First-principles data

## Ir2Co4AlGa5 (space group I4/mmm)
optB86b-vdW results
mean density of states in a window of roughly ±0.4 eV centred on EF: 0.467 states/eV per atom
spin polarization near the Fermi level: 11.17 %
maximum spin magnetic moment on a single atom: 0.279 μB

## orthorhombic Hf6NbCr2In3 (space group Cmmm)
LDA (VWN) results
mean density of states in a window of roughly ±0.4 eV centred on EF: 0.810 states/eV per atom

## orthorhombic PdPtSn2 (space group Pmn2_1)
HSE06 results
mean density of states in a window of roughly ±0.4 eV centred on EF: 0.226 states/eV per atom
G_VRH: 45.40 GPa
polycrystalline Young's modulus (Hill): 120.6 GPa
frequency of the highest optical mode at Γ in the computed cell: 193.6 cm^-1
PdSn–PtSn mixing energy (Pnma endmembers as reference): -12.90 meV atom⁻¹
VRH Poisson's ratio: 0.328

## orthorhombic MoTaNbAl9 (space group Fmm2)
r2SCAN results
mean density of states in a window of roughly ±0.4 eV centred on EF: 0.299 states/eV per atom

## orthorhombic ordered Ba0.5Sr0.5Ag2GeSi (space group Amm2)
r2SCAN+rVV10 results
mean density of states in a window of roughly ±0.4 eV centred on EF: 0.329 states/eV per atom
SrAg2GeSi–BaAg2GeSi mixing energy (I4mm endmembers as reference): 5.341 meV atom⁻¹

## tetragonal MgHf2In3 (space group P4/mmm)
WC results
mean density of states in a window of roughly ±0.4 eV centred on EF: 0.548 states/eV per atom

## triclinic ordered HfPtZn0.5Hg0.5 (space group P-1)
TM results
mean density of states in a window of roughly ±0.4 eV centred on EF: 0.399 states/eV per atom

## tetragonal ordered CoPt4Zn0.5Cd0.5 (space group I4/mmm), at p = 10 GPa
PBEsol results
mean density of states in a window of roughly ±0.4 eV centred on EF: 0.806 states/eV per atom
spin polarization near the Fermi level: -23.49 %
maximum spin magnetic moment on a single atom: 1.943 μB

## triclinic InGa2AsNSb (space group P1)
PBEsol results
remark: doubtful: it relaxed to a cell whose proportions differ from the given one's by over 8%
mean density of states in a window of roughly ±0.4 eV centred on EF: 0.077 states/eV per atom
InGa2As2Sb–InGa2N2Sb mixing energy (Cm endmembers as reference): 9.605 meV atom⁻¹

## tetragonal MoIr (space group P4/mmm)
BLYP results
mean density of states in a window of roughly ±0.4 eV centred on EF: 0.641 states/eV per atom

## monoclinic SrCaAg3In (space group Cm)
HSE12s results
mean density of states in a window of roughly ±0.4 eV centred on EF: 0.476 states/eV per atom
Sr2Ag3In–Ca2Ag3In mixing energy (Cm endmembers as reference): 5.392 meV atom⁻¹

## trigonal ordered PtSe1.2Te0.8 (space group P3m1), at p = 1.5 GPa
HSE06+D3(BJ) results
mean density of states in a window of roughly ±0.4 eV centred on EF: 0.240 states/eV per atom

## tetragonal BaCuSnGe2 (space group I4mm)
LAK results
mean density of states in a window of roughly ±0.4 eV centred on EF: 0.268 states/eV per atom

## CuNiO2 (space group C2/m)
OFR2 results
mean density of states in a window of roughly ±0.4 eV centred on EF: 0.234 states/eV per atom
spin polarization near the Fermi level: 86.66 %
maximum spin magnetic moment on a single atom: 1.291 μB

## trigonal Mg3Mn3Se4Te2 (space group P3m1), at the lattice parameters of Mg3Zn3Se4Te2
AM05 results
mean density of states in a window of roughly ±0.4 eV centred on EF: 0.352 states/eV per atom
spin polarization near the Fermi level: -78.10 %
maximum spin magnetic moment on a single atom: 4.303 μB

## orthorhombic NbC (space group Amm2)
optB86b-vdW results
mean density of states in a window of roughly ±0.4 eV centred on EF: 0.772 states/eV per atom

## hexagonal Zr2In (space group P6_3/mmc)
BEEF-vdW results
mean density of states in a window of roughly ±0.4 eV centred on EF: 1.080 states/eV per atom

## monoclinic La3Y2LuSb3Bi3 (space group Cm)
r2SCAN results
mean density of states in a window of roughly ±0.4 eV centred on EF: 0.125 states/eV per atom
frequency of the highest optical mode at Γ in the computed cell: 158.9 cm^-1
LaYSbBi–LaLuSbBi mixing energy (R3m endmembers as reference): 1.141 meV atom⁻¹

## tetragonal CoNi2Ru (space group I4/mmm)
r2SCAN results
mean density of states in a window of roughly ±0.4 eV centred on EF: 1.599 states/eV per atom
frequency of the highest optical mode at Γ in the computed cell: 275.3 cm^-1

## PdPt3Ag2Ga2 (space group I4mm)
r2SCAN results
mean density of states in a window of roughly ±0.4 eV centred on EF: 0.246 states/eV per atom
frequency of the highest optical mode at Γ in the computed cell: 224.5 cm^-1
Pt2AgGa–Pd2AgGa mixing energy (P4/mmm endmembers as reference): -5.486 meV atom⁻¹

## Sn2Cd4SeTe5 (space group P3m1), on the lattice of Sn2Ge4SeTe5
PBEsol results
remark: doubtful
mean density of states in a window of roughly ±0.4 eV centred on EF: 0.265 states/eV per atom

## monoclinic In4NSbAs2 (space group Pm)
r2SCAN+D3(BJ)-ATM results
mean density of states in a window of roughly ±0.4 eV centred on EF: 0.096 states/eV per atom
In4NAs3–In4NSb3 mixing energy (Pmm2 endmembers as reference): 20.82 meV atom⁻¹

## orthorhombic Mg2LaYSc2Pt4 (space group C222)
AM05 results
mean density of states in a window of roughly ±0.4 eV centred on EF: 0.717 states/eV per atom

## Ca4Ag3AuAs4 (space group Imm2)
HSE06 results
mean density of states in a window of roughly ±0.4 eV centred on EF: 0.017 states/eV per atom